DFT results

Formula  Symmetry  Functional  Remark  Energy of mixing from SnSe and PbSe in the Pnma structure [meV/atom]
Pb3Sn5Se8  Cm  HSE06  doubtful: it includes the strain energy of another functional's geometry  21.20
SnPbSe2  Pmc21  vdW-DF2  doubtful: it includes the strain energy of another functional's geometry  33.98